barium monoferrite (BaFe2S4) in I4/m | r²SCAN | crystallographic density D_x: 3.90 g cm⁻³ | energy relative to competing phases: 9 meV/atom | atomisation energy per atom: 4.48 eV per atom
triclinic disilver dimolybdate | r2SCAN+U | crystallographic density D_x: 5.89 g cm⁻³ | energy relative to competing phases: 0 meV/atom
Sb2TeS2 in C2/m | r2SCAN+rVV10 | crystallographic density D_x: 4.99 g cm⁻³ | energy relative to competing phases: 33 meV/atom | atomisation energy per atom: 3.07 eV per atom
(C5H9N2)(HF2) in P2_1/m, No. 11 | r2SCAN+rVV10 | crystallographic density D_x: 1.43 g cm⁻³ | energy relative to competing phases: 207 meV/atom | atomisation energy per atom: 4.29 eV per atom
tetragonal Rh2MnSb | r²SCAN | crystallographic density D_x: 10.38 g cm⁻³ | energy relative to competing phases: 29 meV/atom | atomisation energy per atom: 4.66 eV per atom | density of states at the Fermi energy: 0.32 per eV per atom
ordered CdTe0.8S0.2 in P3m1, No. 156 | r2SCAN+rVV10 | crystallographic density D_x: 5.63 g cm⁻³ | energy relative to competing phases: 33 meV/atom | atomisation energy per atom: 2.51 eV per atom
vanadium(IV) telluride (VTe2) in C2/m, No. 12 | r2SCAN+rVV10 | crystallographic density D_x: 6.55 g cm⁻³ | energy relative to competing phases: 99 meV/atom | atomisation energy per atom: 3.76 eV per atom | density of states at the Fermi energy: 0.47 per eV per atom
iron monoxide (FeO) in C2/c, No. 15 | r2SCAN+U | crystallographic density D_x: 5.79 g cm⁻³ | energy relative to competing phases: 10 meV/atom [lab value: FeO (cubic, Fm-3m): density 5700 kg/m³, or 5.7 g/cm³ (298 K)]
Tm2S3 in Ia-3 | r²SCAN | crystallographic density D_x: 5.92 g cm⁻³ | energy relative to competing phases: -51 meV/atom [lab value: Tm2S3 (novel type): density 6.06 g/cm³ (after shock compression)]
ordered Mg0.5Zn0.5Se in P-4m2, No. 115 | r2SCAN+rVV10 | crystallographic density D_x: 4.25 g cm⁻³ | energy relative to competing phases: 30 meV/atom | atomisation energy per atom: 3.35 eV per atom
MgPuO4 in Cmmm, No. 65 | r²SCAN | crystallographic density D_x: 7.50 g cm⁻³ | energy relative to competing phases: 11 meV/atom | atomisation energy per atom: 5.49 eV per atom
Zr4NbTe4 in I4/m, No. 87 | r²SCAN | crystallographic density D_x: 7.17 g cm⁻³ | energy relative to competing phases: -1 meV/atom | atomisation energy per atom: 5.17 eV per atom | density of states at the Fermi energy: 0.46 per eV per atom
Fe7Ni5 in C2/m, No. 12 | r²SCAN | crystallographic density D_x: 8.37 g cm⁻³ | energy relative to competing phases: 34 meV/atom | atomisation energy per atom: 4.72 eV per atom | density of states at the Fermi energy: 0.64 per eV per atom
MgCdZn2Te4 in I-42m | r²SCAN | crystallographic density D_x: 5.13 g cm⁻³ | energy relative to competing phases: 16 meV/atom | atomisation energy per atom: 2.53 eV per atom
calcite-type strontium carbonate | r²SCAN | crystallographic density D_x: 3.40 g cm⁻³ | energy relative to competing phases: 53 meV/atom | atomisation energy per atom: 6.00 eV per atom [lab value: SrCO3 (Pnma): density 3.7 g/cm³ (288 to 298 K)]
AlTa7N8 in Fm-3m | r²SCAN | crystallographic density D_x: 14.07 g cm⁻³ | energy relative to competing phases: 373 meV/atom | atomisation energy per atom: 7.12 eV per atom | density of states at the Fermi energy: 0.42 per eV per atom
Ti8O13 in R-3, No. 148 | r²SCAN | crystallographic density D_x: 4.08 g cm⁻³ | energy relative to competing phases: 29 meV/atom | atomisation energy per atom: 6.73 eV per atom
BeSiP2 in I-42d, No. 122 | r2SCAN+rVV10 | crystallographic density D_x: 2.48 g cm⁻³ | energy relative to competing phases: -153 meV/atom | atomisation energy per atom: 4.40 eV per atom
Cs2SiP2 in Ibam | r²SCAN | crystallographic density D_x: 3.54 g cm⁻³ | energy relative to competing phases: -118 meV/atom | atomisation energy per atom: 3.19 eV per atom
MgAlON in Pca2_1, No. 29 | r²SCAN | crystallographic density D_x: 3.04 g cm⁻³ | energy relative to competing phases: 85 meV/atom | atomisation energy per atom: 5.45 eV per atom
BaMg2S3 in Cmcm, No. 63 | r²SCAN | crystallographic density D_x: 2.97 g cm⁻³ | energy relative to competing phases: 202 meV/atom
Ca3AsN in Pm-3m, No. 221 | r²SCAN | crystallographic density D_x: 3.26 g cm⁻³ | energy relative to competing phases: 6 meV/atom | atomisation energy per atom: 4.07 eV per atom
ZrTiC in Pmmn | r²SCAN | crystallographic density D_x: 5.47 g cm⁻³ | energy relative to competing phases: 112 meV/atom | atomisation energy per atom: 6.63 eV per atom | density of states at the Fermi energy: 0.35 per eV per atom
Fe5Ir3 in Cmmm, No. 65 | r²SCAN | crystallographic density D_x: 13.45 g cm⁻³ | energy relative to competing phases: 11 meV/atom | atomisation energy per atom: 5.76 eV per atom | density of states at the Fermi energy: 0.30 per eV per atom
Mg2Cu3Zn in P6_3/mmc, No. 194 | r²SCAN | crystallographic density D_x: 5.87 g cm⁻³ | energy relative to competing phases: -3 meV/atom | atomisation energy per atom: 2.94 eV per atom | density of states at the Fermi energy: 0.34 per eV per atom
Sc3IrC4 in C2/m, No. 12 | r²SCAN | crystallographic density D_x: 6.71 g cm⁻³ | energy relative to competing phases: -23 meV/atom | atomisation energy per atom: 6.83 eV per atom | density of states at the Fermi energy: 0.17 per eV per atom
Ga4SnSb2Te in I-42m, No. 121 | r2SCAN+rVV10 | crystallographic density D_x: 5.51 g cm⁻³ | energy relative to competing phases: 21 meV/atom | atomisation energy per atom: 3.15 eV per atom
YMoF6 in R-3 | r²SCAN | crystallographic density D_x: 3.41 g cm⁻³ | energy relative to competing phases: 57 meV/atom | atomisation energy per atom: 5.36 eV per atom
Sc3As2S in Immm | r²SCAN | crystallographic density D_x: 4.47 g cm⁻³ | energy relative to competing phases: -6 meV/atom | density of states at the Fermi energy: 0.28 per eV per atom
Ba(N3)Cl in P21/m | r²SCAN | crystallographic density D_x: 3.67 g cm⁻³ | energy relative to competing phases: 20 meV/atom | atomisation energy per atom: 4.62 eV per atom
Mn5Ga3 in Cmmm, No. 65 | r²SCAN | crystallographic density D_x: 7.07 g cm⁻³ | energy relative to competing phases: 20 meV/atom | atomisation energy per atom: 3.26 eV per atom | density of states at the Fermi energy: 0.59 per eV per atom
L12 TiRh3 | r²SCAN | crystallographic density D_x: 10.62 g cm⁻³ | energy relative to competing phases: -58 meV/atom | atomisation energy per atom: 5.92 eV per atom | density of states at the Fermi energy: 0.83 per eV per atom [lab value: density 10.51 g/cm³]